Q: What does r2SCAN give for a-Al2O3-SiO2-B2O3 (molar ratio 45:45:10.1) (remark: a learned potential made the glass)?
A: The static relative permittivity is 6.151.

Q: What does r2SCAN give for a-ZnO-SiO2-WO3 (molar ratio 53:28:19) (remark: a learned potential made the glass)?
A: The static relative permittivity is 8.691.

Q: What does r2SCAN give for a-Ge43Se38Te19 (remark: a learned potential made the glass)?
A: The static relative permittivity is 17.387.

Q: What does r2SCAN give for amorphous Ti55Zr45 oxide (remark: a learned potential made the glass)?
A: The static relative permittivity is 25.417.

Task: estimate the r2SCAN result for a-Si–La–O–N (37.3 at.% Si, 2.8 at.% La, 22.2 at.% O and 37.7 at.% N) (remark: a learned potential made the glass).
Answer: static relative permittivity 8.387

Task: estimate the r2SCAN result for a-Ta2O5-SiO2-TiO2 (molar ratio 34.2:34.9:30.9) (remark: a learned potential made the glass).
Answer: static relative permittivity 14.669

Q: What does r2SCAN give for a-Al0.55B0.45O1.07N0.29 (remark: a learned potential made the glass)?
A: The static relative permittivity is 6.990.

Q: What does r2SCAN give for a-Ga0.34In0.34Sn0.32O1.66 (remark: a learned potential made the glass)?
A: The static relative permittivity is 15.233.